DFT results

crystal	symmetry	system	theory	remark	result
InGaZnO4 (amorphous, quench rate = 270 K/ps)	-	Ga atom (bonded to 4 O at 1.82 to 1.91 Å), defect-free, quenched sample 6	LAK on r²SCAN geometries	such values missed their lab check; a learned potential made the glass	gallium-71 quadrupolar coupling C_Q -24.5 MHz
amorphous SiO2 with 4.1 OH per 100 Å² of surface	-	reaction O-H* + Ru(chd)(CO)3 → O-Ru(CO)3(chd·H)* (Ru(chd)(CO)3 = tricarbonyl(1,3-cyclohexadiene)ruthenium) at a full inhibitor layer of trimethoxy(propyl)silane (bound by Si(nPr)(OMe)3 + H* → SiC5H13O2* + CH4O; 2.8 per nm²), 1.45 nm² cell, gas at 10 Pa	transition-state theory on r²SCAN+rVV10	not checked against measurements; from a constrained structure, not a true saddle; one patch of a glass that a learned potential made; the final products' energy is unknown; the slab has a lower form; with estimated vibrations	log10 of the net turnover frequency in s⁻¹ at 150 °C, neglecting competing reactions -62.7; log10 of the net turnover frequency in s⁻¹ at 250 °C, neglecting competing reactions -51.0; log10 of the net turnover frequency in s⁻¹ at 350 °C, neglecting competing reactions -43.1
NH2/NH-terminated β-Si3N4(0001) (6.0 NH2 nm⁻², 6.0 NH nm⁻²)	-	band of the bend of CH bonded to two C and Hf (mixed with the C-C stretch of CH bonded to two C and Hf; the 3rd highest in wavenumber of 5 such; 2 modes per cell) at the reacting site after the step N-H* + HfCp(NMe2)3 → N-Hf(C5H5)(NMe2)2* + HNMe2, 1.5 nm² cell	rev-vdW-DF2	such values missed their lab check in r2SCAN+rVV10; the product may have lower forms	intensity-weighted centroid of the harmonic frequencies 1003 cm⁻¹
NTi	Fm-3m	close-packed B-type step (triangular microfacet) on the N-terminated (111) surface, unreconstructed, one layer high, from the vicinal (332) surface with terraces 13.8 Å wide, lowest-energy edge termination in PBEsol at midway chemical potentials, whose least coordinated atom is N with 3 neighbours, with 0.67 fewer N atoms per period than the crystal and its terraces would have	GGA-PBEsol	-	relaxation-induced lowering of the step energy E_step per repeat unit along the edge -1520 meV; number of extra broken bonds per step period relative to the terraces (2.53 Å cutoff) 0.0; step-edge repeat length 2.98 Å; height of the surface step 2.43 Å
the gas-phase ion-pair formation e⁻ + Zn(OAc)2 → Zn(OAc)⁺ + OAc⁻ + e⁻	-	-	PBE0-D3(BJ)//ωB97X-D3(BJ)	not checked against measurements	0 K thermochemical limit for the reaction 9.20 eV
bcc Mo asymmetric Σ27 35.4° (1 -4 1)/(-11 -4 5) grain boundary with interstitial O	-	site ranked 83 of 87 from the most stable by a learned potential, 0.79 solute atoms per nm²	GGA-PBEsol	not checked against measurements; it moved off that site as it relaxed	energy change on moving the solute from its most stable site in bulk Mo to this site (negative if bound) -0.84 eV
Al2Cu	I4/mcm	unsupported 0.8-nm-thick nanosheet with (100) faces, made, 8 atomic layers, both faces Al-terminated and cut 1.09 Å above the next Al layer, with 3.5 F atoms/nm² adsorbed in an ordered layer on the top face	PBEsol on rescaled r²SCAN geometries	-	electronic density of states D(E_F) per atom of the conducting material 0.322 states/(eV atom)
Si	-	Sc substitutional (Sc_Si), in its lowest form at each charge	HSE	-	ΔV_rel (q = +1, E_F = E_V) 4.7 Å^3; trace of the relaxation volume tensor for q = +1, E_F at the CBM 1.9 Å^3; formation energy shift per percent of tensile biaxial (001) strain, q = +1, at E_F = E_V -36 meV/%; rate of change of the formation energy with uniaxial-stress tensile strain along [110], q = +1, Fermi energy at the valence band edge, lowest value over orientations -88 meV/%; maximum strain derivative of the defect formation energy over orientations, uniaxial tension along [110], charge state +1, Fermi level at the VBM 54 meV/%
CTa	Fm-3m	substitutional Au on the Ta site (Au_Ta)	optB86b-vdW on r²SCAN geometries	not checked against measurements	dissolution energy of Au with elemental bulk Au and Ta as reference states 6.81 eV
the gas-phase dissociative ionization e⁻ + NCl2Br → NCl2 + Br⁺ + 2 e⁻	-	-	ωB97M-V//ωB97X-D3(BJ)	not checked against measurements	0 K thermochemical limit for the reaction 12.67 eV
H2O(ads) → OH(ads) + H(ads) on Ru(0001) at a PhEt precoverage of 1.3 nm⁻²	-	1.59 nm² cell, PhEt: ethylbenzene	harmonic transition-state theory on rev-vdW-DF2	this method missed its lab check on clean surfaces' barriers; any barrier to entering the layer is left out	log10 of the reactive sticking coefficient at 300 °C, neglecting site blocking by the layer -2.0
the gas-phase dissociative ionization e⁻ + Sn(O)Me → SnMe + O⁺ + 2 e⁻	-	-	PBE0-D3(BJ)//ωB97X-D3(BJ)	not checked against measurements	0 K thermochemical limit for the reaction 17.47 eV
chlorinated monoclinic HfO2(-111), with 9.2 Cl per nm²	-	reaction Hf* + 4 Cl* + 2 CH4(g) → Hf vacancy + HfCl2(CH3)2(g) + 2 HCl(g) at a top Hf atom (originally bonded to 4 O and 3 Cl), 1.31 nm² cell	RPBE//r²SCAN+rVV10	r2SCAN+rVV10 missed its lab check on which materials etch; includes the strain of a crowded layer; may include a rearrangement of the surface	ΔE_rxn per atom removed (overall reaction) 1.69 eV
HfAl	Cmcm	Hf on Al's site	r²SCAN + dilute-defect thermodynamics	not checked against measurements	effective formation energy at 300 °C in the stoichiometric crystal 1.34 eV; apparent activation energy of defect formation at 300 °C for a 0.2 at.% Al excess 2.68 eV; apparent activation energy of defect formation at 300 °C for a 0.2 at.% Hf excess 0.00 eV
dissociative electron ionisation of an isolated Si(O)HBr molecule giving neutral Si(O)H, Br⁺ and 2 outgoing electrons	-	-	r²SCAN-D4//ωB97X-D3(BJ)	not checked against measurements	0 K thermochemical limit for the reaction 15.54 eV
CH3N(CH2)CH3* → CH3N(CH2)CH2* + H* on Al/Sc-terminated Al3Sc(111)	-	-	r²SCAN+rVV10//rev-vdW-DF2	not checked against measurements	ΔE_rxn (species adsorbed separately) -0.16 eV
the reaction CH3N(CH2)CH2CH2N(CH3)CH3* → CH3N(CH)CH2CH2N(CH3)CH3* + H* on Al/Ni-terminated NiAl(110)	-	-	harmonic transition-state theory on rev-vdW-DF2	this method missed its lab check on barriers	lg(k_fwd/s⁻¹) at 200 °C 7.1; lg(k_fwd/s⁻¹) at 300 °C 8.1; lg(k_fwd/s⁻¹) at 400 °C 8.8; log₁₀(k_−1/s⁻¹), reverse step, per site with θ = 1 for each reacting adsorbate, T = 300 °C 8.4